Compound, Space group, System, Method, Remark, Result
clean Si(001)-2×1, -, "gain peak (mostly the scissor of PH2 bonded to Si) in the infrared difference spectrum (after less before, reacting groups only, field normal to the surface, 20 cm-1 line width) of the step PH3(g) → PH2* + H* (at the two atoms of one dimer (bare Si and bare Ge)), 2.4 nm² cell", r2SCAN+rVV10, not checked against measurements; the product may have lower forms, ΔI_IR gained per cell (equal-height single line) 2.1 km/mol
HCOOH* → HCOO* + H* on Ru(0001) precovered with 4.9 C2H5/nm², -, slab cell with a surface area of 1.02 nm², RPBE//rev-vdW-DF2, the layer has a lower arrangement that the search missed; the search may have missed a lower arrangement of the layer; any barrier to entering the layer is left out, energy of the activated complex relative to the reactant in the gas phase 0.85 eV
Cl loss from SiCl4* to give SiCl3* and Cl* on the Si-terminated (110) facet of Mo3Si already carrying 5.9 Si adatoms per nm², -, slab cell with a surface area of 1.35 nm², rev-vdW-DF2, this method missed its lab check on clean surfaces' barriers, "forward barrier E_a,fwd, referenced to the adsorbed reactant 1.10 eV; reverse reaction barrier with respect to separately adsorbed products 1.15 eV; energy of the activated complex relative to the reactant in the gas phase 0.68 eV"
clean (110) facet of GaP, -, "etch step *PH2 + *PH → *P + PH3(g) (PH3 forming from PH2 and a neighbouring PH; once the site has reacted with 3 HF), A_cell = 1.25 nm²", r2SCAN+rVV10, "its k-points omit Γ, so the gap may be too wide; the initial surface may have a lower form", "slab valence band maximum (VBM) including surface states, relative to vacuum, before reaction -5.99 eV; E_LUMO (slab, before reaction, vs. vacuum) -4.10 eV"
monoclinic (P21/c) HfO2 with Y on 9.38% of the cation sites and V on 9.38% of the cation sites, -, "stress-free, one quasi-random Hf26Y3V3O64 cell", LDA, not checked against measurements, direction-averaged optical permittivity 5.42
aluminium arsenide, "F-43m, No. 216", "one-dimensional strain normal to (100), laterally clamped", PBEsol, not checked against measurements, ideal strength with lateral strains fixed at zero (first peak in true stress) 22.1 GPa; critical engineering strain ε_c at peak tensile stress 36 %
a regular As-As bond with added H near the interface of Al2O3 on As-terminated In0.5Ga0.5As(001), -, "1.2 Å into the In0.5Ga0.5As from interface 2, the lower As-terminated (001) face of In0.5Ga0.5As against Al2O3", HSE06, one site in one model; shallow levels aren't counted; the passivant doesn't stay bonded at the defect, thermodynamically stable charge state for all Fermi levels in the In0.5Ga0.5As gap 1 e
single Sn adatom at a close-packed step of Mo(110), -, -, transition-state theory on RPBE with r2SCAN+rVV10's prefactor, "the same calculation in r2SCAN+rVV10 missed its lab check on barriers; the prefactor is assumed, and may be tenfold off", per-path rate constant for interlayer exchange down the step at 25 °C 5.8e-05 s⁻¹; per-path rate constant for interlayer exchange down the step at 100 °C 0.12 s⁻¹; per-path rate constant for interlayer exchange down the step at 250 °C 750 s⁻¹; per-path rate constant for interlayer exchange down the step at 400 °C 94000 s⁻¹